DFT results

Task: estimate the HSE06 on r²SCAN geometries result for an O atom (bonded to 1 Ga and 2 Zn; to 2 Ga and 2 Zn without the defect; 3.96 Å from the defect) at interstitial H (charge -1; as H on metal; nearest metals Zn at 1.7 Å, Zn at 1.8 Å, In at 2.2 Å, Zn at 2.5 Å and In at 3.2 Å) in amorphous InGaZnO$_{4}$ (remark: such values missed their lab check; a learned potential made the glass; usually not the lowest form at this charge).
Answer: quadrupole coupling C_Q of ¹⁷O -3.55 MHz